Simulation summary

According to PBEsol, SrZrTeO6 (P312) (under 3 GPa pressure) has an onset of strong absorption (10 per μm) of 3.950 eV, a reflectance at 589 nm of 12.33 %, a refractive index at 589 nm of 2.082, an extinction coefficient at 589 nm of 0.000, a refractive index at 193 nm of 2.205 and an extinction coefficient at 193 nm of 0.645.